DFT results

| formula | symmetry | theory | work function φ [eV] |
|---|---|---|---|
| Ti$_3$SiN$_2$(10-12) surface | P6$_3$/mmc | DFT (r2SCAN) | 3.5 |